First-principles data

We ran r2SCAN with spin–orbit coupling on thallium rhenium chloride (Tl₂ReCl₆) [Fm3̄m] and found that its magnetic anisotropy constant is 0.17 MJ/m³ and its magnetic anisotropy energy is 0.25 meV per magnetic atom.
We ran r2SCAN with HSE06 band edges on copper at an interstitial site (Cuᵢ) in tetragonal rutile stannic oxide (in the growth that favours it most) and found that its formation energy with Fermi level in mid gap is 0.52 eV.
We ran r2SCAN on the 193Ir Mössbauer parameters of La-Ir-In compound La₄Ir₂In₅ [P2/m] and found that its quadrupole splitting (Ir) is 6.03 mm/s, its field gradient Vzz (Ir) is 36.3 ×10²¹ V/m² and its field gradient's asymmetry (Ir) is 0.70.
When sodium manganese arsenide (NaMnAs) [P4/nmm] is calculated with r2SCAN, the Neel temperature is 351 K, the mean field temperature is 1120 K, the magnon bandwidth is 132 meV and the fastest magnon speed is 36 km/s.
When Ti2MnCoPt2Al2 [P-4m2] is calculated with r2SCAN, the quadrupole coupling size (Mn) is 6.30 MHz, the highest NQR line (Mn) is 1.89 MHz, the field gradient Vzz (Co) is -0.26 ×10²¹ V/m², the quadrupole coupling size (Co) is 2.62 MHz and the highest NQR line (Co) is 0.561 MHz.
We ran r2SCAN shifted to the HSE06 gap on K2YNb6Cl18 [R-3] and found that its direct absorption at 589 nm is 6.6 per μm.
We ran GW (G₀W₀@r2SCAN) on barium hexafluorotitanate [R3̄m] and found that its calculated band gap is 8.49 eV.
We ran G₀W₀@r2SCAN, plus r2SCAN's shift by spin-orbit coupling on chalcopyrite copper aluminium diselenide (on the r2SCAN structure) and found that its calculated band gap is 2.42 eV. As measured, it has a band gap of 2.71 eV (chalcopyrite).
When the Y-Pd-Pt compound Y₄Pd₅Pt [C2/m] is calculated with r2SCAN, the field gradient Vzz (Pt) is 22.6 ×10²¹ V/m² and the field gradient's asymmetry (Pt) is 0.70.
When yttrium nickel phosphide (Y₂NiP) [Amm2] is calculated with r2SCAN, the bulk modulus is 94 GPa.
When a-Ti₀.₇Sn₀.₃O₂/4H-SiC is calculated with r2SCAN (remark: a learned potential made the glass), the insulator density is 4.020 g/cm³ and the insulator's optical permittivity is 4.193.
When rubidium mercury palladium bromide (Rb₂Hg₂PdBr₈) [C2/m] is calculated with r2SCAN+rVV10, the quadrupole coupling size (Hg) is 439 MHz and the highest NQR line (Hg) is 223 MHz.
We ran r2SCAN+rVV10 shifted to the HSE06 gap on CoSCl [Pmmn] and found that its direct absorption at 589 nm is 50 per μm.
We ran r2SCAN with spin–orbit coupling on the Sr-La-Y-Fe compound SrLaY₂Fe [P4/mmm] and found that its orbital moments (spins along c, Y) is -0.012 μB, its orbital moments (spins along c, Fe) is 0.043 μB, its orbital moments (spins along a, Y) is -0.009 μB and its orbital moments (spins along a, Fe) is 0.040 μB.
We ran r2SCAN+rVV10 on BaY2O2 [I4/mmm] and found that its plasma frequency is 0.93 eV, its rms Fermi velocity is 1.73 ×10⁵ m/s, its resistivity times mean free path is 108 ×10⁻¹⁶ Ω m², its lowest plasma frequency is 0.32 eV, its highest plasma frequency is 1.12 eV and its resistivity times mean free path along best axis is 76.2 ×10⁻¹⁶ Ω m².
We ran r2SCAN with spin–orbit coupling on strontium cadmium uranium oxide (Sr₂CdUO₆) [P2₁/c] and found that its undoped conductivity over relaxation time (900 K) is 0.00020 ×10¹⁸ per Ω m s.
When cesium gold telluride (Cs₃AuTe) [P2₁/m] is calculated with r2SCAN+rVV10, the field gradient Vzz (Au) is -25.2 ×10²¹ V/m², the field gradient's asymmetry (Au) is 0.67, the quadrupole coupling size (Au) is 334 MHz and the highest NQR line (Au) is 179 MHz.
We ran HSE06 on potassium lutetium iron sulfide (KLuFeS₃) [Cm] and found that its calculated band gap is 1.85 eV.
We ran r2SCAN with spin–orbit coupling on titanium vanadium antimonide (TiV₂Sb) [P4₂/mmc] and found that its magnetic anisotropy constant is 0.12 MJ/m³ and its magnetic anisotropy energy is 0.024 meV per magnetic atom.
We ran r2SCAN on the Hf-Ni-Pt compound HfNi₂Pt [P4/mmm] and found that its field gradient Vzz (Hf) is 6.06 ×10²¹ V/m², its quadrupole coupling size (Hf) is 494 MHz and its highest NQR line (Hf) is 106 MHz.
When the V-Ir-Zn compound VIr₂Zn [P4/mmm] is calculated with r2SCAN, the quadrupole coupling size (Ir) is 354 MHz and the highest NQR line (Ir) is 177 MHz.
We ran r2SCAN on the 193Ir Mössbauer parameters of Ni-Ir compound Ni₂Ir [I4/mmm] and found that its quadrupole splitting (Ir) is 0.54 mm/s, its field gradient Vzz (Ir) is 3.52 ×10²¹ V/m² and its field gradient's asymmetry (Ir) is 0.00.
We ran GW (G₀W₀@r2SCAN) on chalcopyrite copper indium sulfide [I4̄2d] and found that its calculated least direct gap is 0.99 eV, its calculated band gap with spin-orbit coupling is 0.96 eV and its calculated least direct gap with spin-orbit coupling is 0.96 eV. When CuInS2 (I-42d) is measured, the band gap is 1.5 eV (chalcopyrite, 298 K).
When the 197Au Mössbauer parameters of K-Au-Sn compound KAu₄Sn₂ [I4̄c2] is calculated with r2SCAN, the quadrupole splitting (Au) is -1.81 mm/s, the field gradient Vzz (Au) is -15.5 ×10²¹ V/m² and the field gradient's asymmetry (Au) is 0.80.
When ordered GeSe₀.₂₅S₀.₇₅ [Pm] is calculated with r2SCAN with spin–orbit coupling (remark: The undoped crystal's own electrons and holes change the coefficient by 10 μV/K or more up to 10¹⁹ per cm³ at 900 K, and the second set's often at heavier doping and lower temperature too. Those values hang on the gap, and on giving electrons and holes the same relaxation time. r2SCAN usually makes a gap too narrow. HSE06 gives these bands a gap of 1.05 eV), the undoped Seebeck coefficient (third, 600 K) is 13 μV/K.
We ran r2SCAN with spin–orbit coupling on Ruddlesden–Popper Nd₂Ti₂O₅S₂ (remark: The undoped crystal's own electrons and holes change the coefficient by 10 μV/K or more up to 10¹⁸ per cm³ at 900 K, and the second set's often at heavier doping and lower temperature too. Those values hang on the gap, and on giving electrons and holes the same relaxation time. r2SCAN usually makes a gap too narrow. In the DFT code and without spin-orbit coupling, HSE06 gives these bands a gap of 2.03 eV) and found that its undoped Seebeck coefficient (a, 600 K) is 11 μV/K.
When eulytite-type Bi₄Ge₃O₁₂(100) on a PbFCl-type BaHBr(001) substrate is calculated with r2SCAN+rVV10 with HSE06 band edges (remark: this method missed its lab check), the conduction offset (film less substrate) is -1.00 eV.
When Y2NiIr2 [C2/c] is calculated with r2SCAN, the field gradient Vzz (Ir) is -32.7 ×10²¹ V/m², the field gradient's asymmetry (Ir) is 0.61, the quadrupole coupling size (Ir) is 646 MHz and the highest NQR line (Ir) is 342 MHz.
When the W-Ni-Pt compound WNi₃Pt₁₂ [P4/mmm] is calculated with r2SCAN, the field gradient Vzz (W) is 1.21 ×10²¹ V/m² and the field gradient's asymmetry (W) is 0.00.
We ran r2SCAN with HSE06 band edges on an oxygen-for-nitrogen substitution (O_N) in strontium magnesium titanium nitride (SrMg₃TiN₄) [I4₁/a] (site 16f at 0.08 0.08 0.94, in the growth that favours it most) (remark: further charges may be stable) and found that its formation energy with Fermi level in mid gap is 0.16 eV.
When Sr2Rh3PtSn4 [P-4m2] is calculated with r2SCAN, the field gradient Vzz (Pt) is 12.2 ×10²¹ V/m² and the field gradient's asymmetry (Pt) is 0.00.
We ran r2SCAN with spin–orbit coupling on HfCoSn [P-62m] and found that its magnetic anisotropy constant is -0.041 MJ/m³ and its magnetic anisotropy energy is -0.020 meV per magnetic atom.